Simulation summary

Crystal  Space group  Functional  Density of electronic states at ε<sub>F</sub> [per eV per atom]
La5Ni2As  I4/mcm  DFT (r2SCAN)  0.99
Ca<sub>5</sub>LaTe<sub>6</sub>  C2/m  r²SCAN+rVV10  0.24
WMnPd<sub>14</sub>  P4/mmm  DFT (r2SCAN)  0.85
Y<sub>3</sub>ZrP<sub>4</sub>  Cmmm  DFT (r2SCAN)  0.21
Ta3MnFe8  R3m  DFT (r2SCAN)  0.57
Zn5GaAl2  Immm  DFT (r2SCAN)  0.31
RbIr(PO4)2  R-3  DFT (r2SCAN)  0.20
Ba<sub>2</sub>AlSn<sub>2</sub>  C2/m  DFT (r2SCAN)  0.45
BaPt<sub>2</sub>ZnIn  I-4m2  DFT (r2SCAN)  0.46
La<sub>2</sub>TiPd<sub>3</sub>Ge<sub>4</sub>  P-4m2  DFT (r2SCAN)  0.47
Sr<sub>3</sub>Ag<sub>7</sub>In<sub>2</sub>  R-3m  DFT (r2SCAN)  0.52
Mo<sub>2</sub>Fe<sub>3</sub>Ni  P6<sub>3</sub>/mmc  DFT (r2SCAN)  1.06
Cr<sub>3</sub>IrB<sub>3</sub>  Cmcm  DFT (r2SCAN)  0.35
Zn2GaAl9  P4/mmm  DFT (r2SCAN)  0.32
YHfCu2Ga2  P-6m2  DFT (r2SCAN)  0.42
CrPd<sub>6</sub>Au<sub>5</sub>  Immm  DFT (r2SCAN)  0.68